Q: What does r2SCAN+rVV10 give for triclinic C6H3B3F9K3 in P-1, #2?
A: The energy above hull is 89 meV/atom, the cohesive energy is 5.31 eV/atom and the density is 2.17 g/cm³.

Task: estimate the r2SCAN result for tetragonal Y2RhPt3Si4 in P-4m2, #115.
Answer: states at the Fermi level per eV per atom of its element (Y 4d) 0.65, states at the Fermi level per eV per atom of its element (Rh 4d) 0.64, states at the Fermi level per eV per atom of its element (Pt 5d) 0.23 and states at the Fermi level per eV per atom of its element (Si 3p) 0.30

Q: What does r2SCAN give for Ba2Pt3Ga5 in Ibam?
A: The width of hyperbolic range is 0.00 eV and the mean interband ε2 from 800 to 2500 nm is 40.

Q: What does r2SCAN give for MnAl3 in I4/mmm?
A: The mean interband ε2 from 800 to 2500 nm is 41.

Task: estimate the r2SCAN result for MgAu6Sn in P4/mmm.
Answer: states at Fermi level with spin-orbit coupling 0.34 per eV per atom

Q: What does r2SCAN give for tetragonal ordered Zr2Ga2.5Al0.5 in P4/m, #83?
A: The calculated band gap is 0.00 eV.

Q: What does r2SCAN give for orthorhombic Y3RhPt2 in Cmmm, #65?
A: The absorption of a small sphere in water (400 to 700 nm) is 28 μm²/μm³ and the absorption of a small sphere in water (700 to 1350 nm) is 7.0 μm²/μm³.

Q: What does r2SCAN give for tetragonal SrMg6Sn2 in P4/mmm, #123?
A: The electrons per atom (filled shells, Sn 5s) is 1.7, the band centre from the Fermi level (filled shells, Sn 5s) is -7.48 eV, the electrons per atom (filled shells, Sn 5p) is 4.0 and the band centre from the Fermi level (filled shells, Sn 5p) is -2.36 eV.